Computed values

Compound, Space group, Method, Result
rhombohedral MgMo6O12, R-3, r2SCAN, density 5.83 g/cm³; energy above competing phases 121 meV/atom; cohesive energy 5.69 eV/atom
hexagonal Rh2(TeO3)3, P6_3/m, r2SCAN, density 5.63 g/cm³; energy above competing phases 82 meV/atom; cohesive energy 4.01 eV/atom
Ta6NiRh, Pm-3, r2SCAN, density 15.59 g/cm³; cohesive energy 7.45 eV/atom; states at Fermi level 0.599 per eV per atom
trigonal V6MoTc2, P-3m1, r2SCAN, density 8.12 g/cm³; energy above competing phases 13 meV/atom; cohesive energy 5.42 eV/atom; states at Fermi level 0.73 per eV per atom
cubic Zr3Ni3Sb4, I-43d, r2SCAN, density 8.27 g/cm³; energy above competing phases 17 meV/atom; cohesive energy 4.82 eV/atom
hexagonal Rh3GeBi, P-6m2, r2SCAN+rVV10, density 11.58 g/cm³; energy above competing phases 154 meV/atom; cohesive energy 5.03 eV/atom; states at Fermi level 0.61 per eV per atom
trigonal Sr3Th6Sn2Bi3Sb4, P31m, r2SCAN+rVV10, density 8.03 g/cm³; energy above competing phases 12 meV/atom; cohesive energy 4.89 eV/atom; states at Fermi level 0.24 per eV per atom
tetragonal NaMg2InTe4, I-42m, r2SCAN+rVV10, density 4.09 g/cm³; energy above competing phases 24 meV/atom; cohesive energy 3.02 eV/atom
orthorhombic NaHoCd2O4, Cmmm, r2SCAN, density 7.50 g/cm³; energy above competing phases 15 meV/atom
cubic Lu6Pd16In7, Fm-3m, r2SCAN, density 10.82 g/cm³; energy above competing phases 72 meV/atom; cohesive energy 4.50 eV/atom; states at Fermi level 0.45 per eV per atom
orthorhombic cesium tellurate (Cs2TeO4), Pnma, r2SCAN, density 4.54 g/cm³; energy above competing phases -115 meV/atom; cohesive energy 3.67 eV/atom
triclinic Li3Cu4O8, P-1, r2SCAN, density 4.33 g/cm³; energy above competing phases 103 meV/atom; cohesive energy 3.90 eV/atom; states at Fermi level 0.31 per eV per atom
BeAl2SiAs4, Pc, r2SCAN, density 3.89 g/cm³; energy above competing phases 24 meV/atom; cohesive energy 3.82 eV/atom
NaCu2Ga3, P4/nmm, r2SCAN+rVV10, density 5.39 g/cm³; energy above competing phases 153 meV/atom; cohesive energy 3.10 eV/atom; states at Fermi level 0.29 per eV per atom
rhombohedral KAcMnWO6, R3, r2SCAN, density 7.57 g/cm³; energy above competing phases 9 meV/atom; cohesive energy 5.94 eV/atom
tetragonal Au3Cd5, I4/mcm, r2SCAN, density 12.10 g/cm³; energy above competing phases -1 meV/atom; cohesive energy 2.16 eV/atom; states at Fermi level 0.15 per eV per atom